Computed values

r2SCAN meta-GGA gives ordered Zr2W1.5Mo1.5Si (P-6m2) an energy of formation of -0.33 eV/atom.
r2SCAN meta-GGA gives Co3BeSi2 (Cmmm) a volume of 9.8 Å³/atom.
r2SCAN meta-GGA gives YMnGe (Pnma) a density of 5.99 g/cm³, an energy above competing phases of 12 meV/atom, a cohesive energy of 4.45 eV/atom and a states at Fermi level of 0.50 per eV per atom.
r2SCAN+rVV10 predicts that a (210) slab of Sc3MgN (Pm-3m) has a work function of 3.10 eV.
r2SCAN meta-GGA predicts that Mn13Pt6Sb13 (R3) (elements: metals) (remark: another defect is cheaper) has an energy of the cheapest swap of two unlike atoms of 1.16 eV.
r2SCAN+U+rVV10 predicts that Sr2NiF6 (P-3) has a bulk modulus of 90 GPa.
r2SCAN meta-GGA gives ZrNb2Bi (P4/nmm) a density of 8.83 g/cm³, an energy above competing phases of 163 meV/atom, a cohesive energy of 5.29 eV/atom and a states at Fermi level of 0.94 per eV per atom.
HSE06 hybrid DFT gives Zn2Mo3O8 (P6_3mc) a net moment of 0.00 μB/atom.